First-principles data

- Ti3IrSi4 (space group Pm, no. 6), Ge_Si defect (site 2 of 4), doped with 25% germanium: vdW-DF (remark: doubtful: the average over energy may be far from the value at the Fermi level itself, and can even change the other way) mean density of states in a window of roughly ±0.4 eV centred on EF 0.550 states/eV per atom
- CdSnF6 (space group R-3, no. 148), neutral Sn_Cd defect, 32-atom host supercell: vdW-DF-C09 calculated largest energy gap near the Fermi level 2.311 eV, calculated ε(lowest unoccupied) − ε(highest occupied) 2.311 eV
- Mo4SeTe7 (space group P3m1), neutral Mo-on-Te antisite (site 5 of 7), 36-atom cell: DFT-HSE06 calculated largest energy gap near the Fermi level 0.326 eV, calculated ε(lowest unoccupied) − ε(highest occupied) 0.000 eV
- Pb4SSe2Te (space group C2/m), (100) surface, 14.2 Å film: DFT-PBEsol ionisation energy 5.31 eV
- PbSn2Se3 (space group P-3m1), (11-20) surface, 8.5 Å film: DFT-PBEsol specific surface energy 0.34 J/m2
- SnSi2CGe2(010) surface (space group Imm2, no. 44), slab thickness = 7.7 Å: DFT (LDA) work function 5.05 eV
- RbCd4As3 (space group R-3m, no. 166): DFT-r2SCAN mean density of states in a window of roughly ±0.4 eV centred on EF 0.037 states/eV per atom
- TaMoN2 (space group P3m1), (11-20) surface, 9.2 Å film: DFT-PBEsol work function 3.90 eV